Calculated properties

rhombohedral Ni3Ge2 (R-3m, #166) by LDA => near-Fermi-level density of states (DOS, window half-width ≈ 0.2 eV) 0.583 states/eV per atom
tetragonal Sc2RuCo(110) surface (P4/mmm, #123), 11.1 Å film by r2SCAN (remark: doubtful) => near-Fermi-level density of states (DOS, window half-width ≈ 0.2 eV) 0.785 states/eV per atom
rhombohedral Mg2LaZn2Sn2(11-20) surface (R-3m, #166), 7.0 Å film by r2SCAN => near-Fermi-level density of states (DOS, window half-width ≈ 0.2 eV) 0.356 states/eV per atom
hexagonal Co3Pd (P63/mmc, #194) by PBEsol => near-Fermi-level density of states (DOS, window half-width ≈ 0.2 eV) 0.667 states/eV per atom, near-E_F spin polarization -55.42 %, polycrystalline shear modulus in the Voigt-Reuss-Hill approximation 96.38 GPa, Young's modulus (Voigt–Reuss–Hill average) 252.9 GPa, elastic stiffness c11 339.4 GPa, elastic stiffness c12 183.8 GPa
orthorhombic Pd8Zn2As(001) surface (Immm, #71), 19.7 Å film by PBEsol => near-Fermi-level density of states (DOS, window half-width ≈ 0.2 eV) 0.460 states/eV per atom
BaY3Ru, (001) thin film, about 13 Å thick (on the ordered crystal's own axes), with Ca for the outermost Ba by PBEsol => near-Fermi-level density of states (DOS, window half-width ≈ 0.2 eV) 0.968 states/eV per atom, near-E_F spin polarization 9.74 %, largest local magnetic moment (spin contribution) 0.053 μB
Cu3Sn, (111) film, about 9 Å thick, with In for the outermost Sn by r2SCAN => near-Fermi-level density of states (DOS, window half-width ≈ 0.2 eV) 0.359 states/eV per atom
tetragonal TiTaSi(100) surface (P4/nmm, #129), 10.7 Å film by r2SCAN => near-Fermi-level density of states (DOS, window half-width ≈ 0.2 eV) 0.758 states/eV per atom
orthorhombic Mg2YAu(010) surface (Cmcm, #63), 15.2 Å film by BEEF-vdW => near-Fermi-level density of states (DOS, window half-width ≈ 0.2 eV) 0.630 states/eV per atom
Zr4TiN5 (I4/m), (110) surface, 20.1 Å film by HSE03 => near-Fermi-level density of states (DOS, window half-width ≈ 0.2 eV) 0.367 states/eV per atom
TiVGe (I4/mmm), (001) surface, 20.8 Å film by PBEsol => near-Fermi-level density of states (DOS, window half-width ≈ 0.2 eV) 0.762 states/eV per atom
Pd7AlGe2 (I4/mmm), (100) surface, 6.0 Å film by r2SCAN+D3(BJ)-ATM => near-Fermi-level density of states (DOS, window half-width ≈ 0.2 eV) 0.380 states/eV per atom